Simulation summary

* BaAs2 [Pc, no. 7], Ge substitutional on As (GeAs), site 2a at 0.11 0.49 0.24, in the growth that favours it most: r2SCAN+rVV10 with HSE06 band edges defect formation energy with EF halfway between the VBM and CBM 0.74 eV
* CaLaAgTe3 [P21/m], Pm on Ca's site, in the growth that favours it most: r2SCAN+rVV10 with HSE06 band edges defect formation energy with EF halfway between the VBM and CBM -0.06 eV